orthorhombic Ba5GaSi2 [Fmmm], K-for-Ba substitution (K_Ba) (13-fold site), 1 of 20 replaced | hybrid DFT (HSE06) | electronic density of states near the Fermi level (within about 0.4 eV): 0.725 states/eV per atom
orthorhombic Ag2SiSeTe2 [Cmc2_1] | hybrid DFT (HSE06) | theoretical E_g: 1.1 eV